With DFT-r2SCAN, we obtain for the complex formed by a silicon atom occupying an arsenic lattice site and an interstitial hydrogen atom in cubic boron arsenide (space group F-43m) (charge 0, Cs symmetry, local vibrational mode: the 4th highest of 9) a harm. freq. of 782 1/cm and a wavenumber ν̃ in the harmonic approximation (Si-30 replacing Si-28 on the defect's Si site) of 778 1/cm.
Calculations on the complex formed by a nitrogen atom occupying a sulfur lattice site and a sulfur-site vacancy in 2H-tungsten disulfide (space group P6<sub>3</sub>/mmc) (2H polytype, at the measured lattice, charge +1, C3v symmetry, local vibrational mode: the highest of 2, 2-fold degenerate) with DFT-PBEsol yield a harm. freq. of 730 1/cm.
Calculations on the band of the skeletal bend at CH bonded to two C and Ru (mixed with the skeletal bend at Ru bonded to five C and two Si; bend of CH bonded to two C and Ru; the higher in wavenumber of 2 such; one mode per cell) at the reacting site after the step Si-H* + Ru(EtCp)(dmpd) → Si-Ru(EtCp)* + Hdmpd (dmpd = 2,4-dimethylpentadienyl) on H-passivated Si(100)-2×1 surface made up of H–Si–Si–H dimers (1.2 nm² supercell) with r2SCAN+rVV10 (remark: the product may have lower forms) yield a harm. freq. of 831 1/cm.
Calculations on the band of the antisymmetric Cu-N stretch of N bonded to two C and two Cu (mixed with the skeletal bend at N bonded to two C and two Cu; one mode per cell) at the reacting site after the step SiMe3(NMe2) → SiMe3* + NMe2* on clean (100) surface of copper (1.0 nm² supercell) with r2SCAN+rVV10 (remark: such values missed their lab check in r2SCAN+rVV10; the product may have lower forms) yield a harm. freq. of 393 1/cm and a harmonic frequency ω of the deuterated analog (D for H) of 355 1/cm.
Calculations on the complex formed by a substitutional tin atom and an interstitial lithium atom in germanium (at the measured lattice, charge +1, C2v symmetry, local vibrational mode: the 3rd highest of 3) with RPBE yield a harmonic frequency calculated in the 64-atom host supercell with one k-point of 347 1/cm.
Calculations on the band of the C-C stretch of CH3 bonded to C (mixed with the bend of CH bonded to two C and O; rock of CH3 bonded to C; the higher in wavenumber of 2 such; one mode per cell) at the reacting site after the step AlMe2(OiPr) → AlMe(OiPr)* + Me* on clean (110) surface of molybdenum (1.1 nm² supercell) with r2SCAN+rVV10 (remark: such values missed their lab check in r2SCAN+rVV10; the product may have lower forms) yield a harm. freq. of 1148 1/cm and a harmonic frequency ω of the deuterated analog (D for H) of 888 1/cm.
Calculations on the complex formed by a silicon atom occupying a gallium lattice site and a gallium-site vacancy in gallium arsenide (charge 0, Cs symmetry, local vibrational mode: the 3rd highest of 3) with RPBE at r2SCAN's lattice (remark: the ground state's spin is unsure) yield a harmonic frequency calculated in the 64-atom host supercell with one k-point of 354 1/cm.
Calculations on the band of the Al-Mo stretch of Mo bonded to three Al, two Cl and two O (mixed with the motion of the slab's own bonds; one mode per cell) at the reacting site after the step MoO2Cl2 → MoO2Cl* + Cl* on clean (111) surface of aluminum (1.1 nm² supercell) with r2SCAN+rVV10 (remark: such values missed their lab check in r2SCAN+rVV10; the product may have lower forms; less sure, as it couples to atoms that were held) yield a harm. freq. of 321 1/cm.
Calculations on the band of the Hf-O stretch of OH bonded to Hf and two La (mixed with the skeletal bend at La bonded to eight O; one mode per cell) at the reacting site after the step O-HfCl3* + H2O → O-HfCl2(OH)* + HCl (earlier: HfCl4 binds at O-H and loses Cl as HCl) on hydroxylated hexagonal La<sub>2</sub>O<sub>3</sub>(0001) at a coverage of 10.0 OH per nm² (1.2 nm² supercell) with rev-vdW-DF2 (remark: such values missed their lab check in r2SCAN+rVV10; one of several forms of this termination; the product may have lower forms; less sure, as it couples to atoms that were held) yield a harm. freq. of 463 1/cm.
Calculations on the complex formed by a magnesium atom occupying a scandium lattice site and an interstitial hydrogen atom in C-type scandium oxide (charge 0, C1 symmetry, local vibrational mode: the 2nd highest of 3, a bend or wag of H across its bond to O) with HSE06 at r2SCAN's lattice yield a harm. freq. of 1235 1/cm.
With DFT-PBEsol, we obtain for the band of the Si-O stretch of OH bonded to Si (3 modes per cell) at the reacting site before the step O-H* + HfCl4 → O-HfCl3* + HCl on (0001)-oriented β-Si<sub>3</sub>N<sub>4</sub> with 6.0 OH and 6.0 NH surface species per nm² (1.5 nm² supercell) (remark: such values missed their lab check in r2SCAN+rVV10) an ω<sub>harm</sub> (intensity-weighted mean) of 898 1/cm.
With RPBE at r2SCAN's lattice, we obtain for a magnesium atom occupying a silicon lattice site in 4H-silicon carbide (4H polytype, charge 0, C3v symmetry, local vibrational mode: the 3rd highest of 3, mostly of atoms other than the defect's Mg, degenerate, in a phonon gap) (remark: its lab check passed, but had no case like this) a harmonic frequency calculated in the 96-atom host supercell with one k-point of 646 1/cm.
Calculations on the band of the W-F stretch of F bonded to W (one mode per cell) at the reacting site after the step WF6 → WF5* + F* on Ru(0001) covered by a quarter monolayer of hcp-hollow O in a (2×2) structure (1.0 nm² supercell) with rev-vdW-DF2 (remark: such values missed their lab check in r2SCAN+rVV10; the product may have lower forms) yield a harm. freq. of 637 1/cm.
Calculations on the band of the rock of CH3 bonded to Si (mixed with the antisymmetric Si-C stretch of CH3 bonded to Si; the 2nd highest in wavenumber of 3 such; 2 modes per cell) at the reacting site before the step O-SiMe3* + Sn(NMe2)4 → O-Sn(NMe2)3* + SiMe3(NMe2) (earlier: SiMe3(NMe2) binds at O-H and loses NMe2 as HNMe2) on α-cristobalite SiO2(101) with 4.9 single silanols per nm² (1.6 nm² cell) with r2SCAN+rVV10 (remark: such values missed their lab check in r2SCAN+rVV10) yield an ω<sub>harm</sub> (intensity-weighted mean) of 763 1/cm and a harmonic frequency ω of the deuterated analog (D for H) of 621 1/cm.
With RPBE at r2SCAN's lattice, we obtain for an interstitial lithium atom in gallium nitride (charge +1, C3v symmetry, local vibrational mode: the highest of 2, 2-fold degenerate, in a phonon gap) (remark: its lab check passed, but had no case like this) a harm. freq. of 514 1/cm.
With rev-vdW-DF2, we obtain for the band of the scissor of CH2 bonded to two C (one mode per cell) at the reacting site after the step O-H* + Ru(EtCp)(dmpd) → O-Ru(EtCp)* + Hdmpd (dmpd = 2,4-dimethylpentadienyl) on hydroxylated monoclinic HfO2(-111), with 2.3 terminal OH and 2.3 bridging OH per nm² (1.3 nm² cell) (remark: such values missed their lab check in r2SCAN+rVV10; the product may have lower forms) a harm. freq. of 1410 1/cm.
Calculations on the complex formed by a magnesium atom occupying a gallium lattice site and an oxygen atom occupying a phosphorus lattice site in gallium phosphide (charge 0, C3v symmetry, local vibrational mode: the 2nd highest of 2, 2-fold degenerate, in a phonon gap) with HSE06 at r2SCAN's lattice (remark: its lab check passed, but had no case like this; the cell may be too small) yield a harmonic frequency calculated in the 64-atom host supercell with one k-point of 287 1/cm.
With DFT-r2SCAN, we obtain for the complex formed by a carbon atom occupying a sulfur lattice site and a carbon atom occupying a sulfur lattice site in 2H-molybdenum disulfide (2H polytype, at the measured lattice, charge -1, D3h symmetry, local vibrational mode: the 2nd highest of 5, shared by the defect's C and C, 2-fold degenerate) a harm. freq. of 699 1/cm, an ω<sub>harm</sub> (reduced displacement set for functional comparison) of 701 1/cm and a wavenumber ν̃ in the harmonic approximation with both defect C atoms labelled with C-13 instead of C-12 of 675 1/cm.
Calculations on the band of the scissor of SH2 bonded to Zn (the higher in wavenumber of 2 such; one mode per cell) at the reacting site after the step S-H* + SiMe3(NMe2) → S-SiMe3* + HNMe2 on ZnS(110) (B3 structure) with a partially dissociated H<sub>2</sub>S layer (1:1 with surface Zn, one-third present as SH + H) (1.2 nm² supercell) with r2SCAN+rVV10 (remark: the product may have lower forms) yield a harm. freq. of 1176 1/cm and a harmonic frequency ω of the deuterated analog (D for H) of 840 1/cm.
With r2SCAN+rVV10, we obtain for the band of the bend of CH bonded to two C and two Ta (mixed with the C-C stretch of CH bonded to two C and two Ta; the 7th highest in wavenumber of 9 such; one mode per cell) at the reacting site after the step RuCp2 → Ru(C5H5)* + C5H5* on bare Ta(110) (1.2 nm² cell) (remark: such values missed their lab check in r2SCAN+rVV10; the product may have lower forms) a harm. freq. of 823 1/cm.
Calculations on the band of the antisymmetric Pt-O stretch of O bonded to three Pt (2 modes per cell) at the reacting site after the step RuO4 → RuO3* + O* on bare Pt(111) (1.1 nm² cell) with r2SCAN+rVV10 (remark: such values missed their lab check in r2SCAN+rVV10; the product may have lower forms) yield an ω<sub>harm</sub> (intensity-weighted mean) of 408 1/cm.
With PBEsol at r2SCAN's lattice, we obtain for the complex formed by a titanium atom occupying a hafnium lattice site and an interstitial hydrogen atom in HZO (space group Pc) (polar orthorhombic phase, Hf and Zr in alternate (001) planes, charge 0, C1 symmetry, local vibrational mode: the 2nd highest of 3, a bend or wag of H across its bond to O) a harm. freq. of 848 1/cm.
Calculations on a gain peak (mostly the scissor of NH2 bonded to two Rh) in the infrared difference spectrum (after less before, reacting groups only, field normal to the surface, 20 cm-1 line width) of the step N2H4 → NH2* + NH2* (N2H4 dissociates at its N-N bond) on clean (111) surface of rhodium (1.0 nm² supercell) with r2SCAN+rVV10 (remark: such values missed their lab check in r2SCAN+rVV10; the product may have lower forms) yield a harm. freq. of 1522 1/cm.
Calculations on C on As's site next to interstitial H in CuAu-I ordered InGaAs2 (space group P-4m2) (In and Ga in alternate (001) planes (the real alloy is mostly random), charge 0, Cs symmetry, local vibrational mode: the highest of 6, mainly a stretch of C-H) with HSE06 at r2SCAN's lattice (remark: the structure may be metastable in r2SCAN) yield a harmonic frequency calculated in the 64-atom host supercell with one k-point of 2945 1/cm.
Calculations on the complex formed by a nitrogen atom occupying an oxygen lattice site and a zirconium atom occupying an aluminum lattice site in alpha-alumina (space group R-3c) (charge 0, C1 symmetry, local vibrational mode: the only one, mainly a stretch of Zr-N) with PBEsol at r2SCAN's lattice (remark: its lab check passed, but had no case like this) yield a harm. freq. of 955 1/cm.
Calculations on B on Al's site next to Si on Al's site in wurtzite AlN (space group P63mc) (charge +1, C1 symmetry, local vibrational mode: the highest of 4) with DFT-r2SCAN (remark: may lie within the host's longitudinal optical band) yield a harm. freq. of 933 1/cm, a mode wavenumber in the harmonic approximation (defect B as B-10 rather than B-11) of 951 1/cm, a wavenumber ν̃ in the harmonic approximation (Si-30 replacing Si-28 on the defect's Si site) of 931 1/cm and a mode wavenumber in the harmonic approximation (one N 1.72 Å from the defect's Si labelled as ¹⁵N rather than ¹⁴N) of 928 1/cm.
Calculations on Al on C's site next to interstitial C in C (space group Fd-3m) (charge -2, Cs symmetry, local vibrational mode: the 2nd highest of 5 found about its light atoms) with RPBE at r2SCAN's lattice (remark: the defect has a further local mode, which wasn't calculated) yield a harm. freq. of 1598 1/cm.
With DFT-PBEsol, we obtain for the band of the symmetric Mo-O stretch of O bonded to In and Mo (one mode per cell) at the reacting site after the step O-H* + MoO2Cl2 → O-MoO2Cl* + HCl on hydroxylated bixbyite-type In<sub>2</sub>O<sub>3</sub>(111) (3.4 bridging OH nm⁻²) (1.8 nm² supercell) (remark: such values missed their lab check in r2SCAN+rVV10; noisy force constants; the product may have lower forms) a harm. freq. of 948 1/cm.
Calculations on the band of the wag of CH2 bonded to two Ir (one mode per cell) at the reacting site after the step Me* → CH2* + H* (earlier: Me is adsorbed alone) on bare Ir(111) (1.0 nm² cell) with r2SCAN+rVV10 (remark: such values missed their lab check in r2SCAN+rVV10; other bonds also changed, which the equation doesn't show; the product may have lower forms) yield a harm. freq. of 879 1/cm and a harmonic frequency ω of the deuterated analog (D for H) of 662 1/cm.
With r2SCAN+rVV10, we obtain for the band of the Si-H stretch of SiH2 bonded to N and O (the lower in wavenumber of 2 such; one mode per cell) at the reacting site before the step O-H* + O-SiH2(NHtBu)* → (O)2SiH2* + tBuNH2 (earlier: SiH2(NHtBu)2 binds at O-H and loses NHtBu as tBuNH2) on OH-terminated amorphous InGaZnO<sub>4</sub> (6.9 OH nm⁻²) (1.2 nm² supercell) (remark: such values missed their lab check in r2SCAN+rVV10; one small patch, and a learned potential made the glass) a harm. freq. of 2156 1/cm, a Morse-corrected vibrational frequency of 2077 1/cm and a harmonic frequency ω of the deuterated analog (D for H) of 1548 1/cm.
Calculations on a phosphorus atom occupying a tellurium lattice site in zinc telluride (charge -1, Td symmetry, local vibrational mode: the 2nd highest of 2, mostly of atoms other than the defect's P) with RPBE at r2SCAN's lattice (remark: may lie within the host's longitudinal optical band) yield a harmonic frequency calculated in the 64-atom host supercell with one k-point of 211 1/cm.
Calculations on Si on Y's site in cubic Y2O3 (space group Ia-3) (charge +2, C1 but nearly C2 symmetry, local vibrational mode: the highest of 4, mainly a stretch of O-Si) with PBEsol at r2SCAN's lattice (remark: its lab check passed, but had no case like this) yield a harm. freq. of 748 1/cm.